At the r2SCAN level, ScHf5N5 (C2/m) shows a product of resistivity and electron mean free path along the least favourable axis of 17.4 ×10⁻¹⁶ Ω m².

At the r2SCAN+U level, Sr₂FeAs₂O₆ (C2/m) shows a compression modulus of 62 GPa.

At the r2SCAN+rVV10 level, Cs₃NdHo₂Se₆ (C2/m) shows an electron effective mass along a of 0.44 m₀, a conduction-band effective mass along b of 0.44 m₀ and a me* (⊥ ab) of 0.58 m₀.

At the r2SCAN level, Sc₃IrO (Pm3̄m) shows a bare Drude plasma energy of 4.62 eV, a first (lowest) plasmon energy of 8.94 eV, a solar-weighted absorptance of an optically thick sample of 43 %, a visible light transmittance of a 10 nm film of 34 % and a mean imaginary dielectric constant ε₂ due to interband transitions at wavelengths of 800 to 2500 nm of 23.

According to r2SCAN, Pt₂AgAu (R3m) has a theoretical E_gap with SO coupling of 0.00 eV.

At the r2SCAN + SOC level, Ag₃VTe₄ (Pmn2₁) shows a valence-band spin splitting of 37 meV, a coefficient α of the SOC-induced valence-band spin splitting of 0.62 eV Å and an energy separation of the spin-split conduction bands of 0.00 meV.

According to r2SCAN, θ-CuGa₂ has a bandwidth of hyperbolic dispersion of 0.00 eV and a mean imaginary dielectric constant ε₂ due to interband transitions at wavelengths of 800 to 2500 nm of 22.

According to r2SCAN, Zr₆FeRu₅ (Immm) has a cell volume per atom of 17 Å3/atom.

At the HSE06 level, FrTaCl₆ (C2/c) shows a theoretical min. direct gap of 4.06 eV, a theoretical E_gap with SO coupling of 3.95 eV and a theoretical Eg^dir (with SOC) of 3.99 eV.

At the r2SCAN level, ZrNiPdGa (F-43m) shows a real part of the dielectric function at 633 nm of 7.9 and an ε″(633 nm) of 15.

At the r2SCAN level, Li₂Nd₂Ge₃ (Cmcm) shows a Ge–Ge nearest-neighbor distance of 2.49 angstrom, a minimum lithium–germanium bond distance d_min of 2.58 angstrom, a minimum lithium–neodymium bond distance d_min of 3.12 angstrom and a minimum neodymium–germanium bond distance d_min of 3.13 angstrom.

According to r2SCAN+U, CaZnFe(AsO₄)₂(O₂) (P1̄) has a C45 of 8.4 GPa, a C46 of -7.6 GPa and a C56 of -10.8 GPa.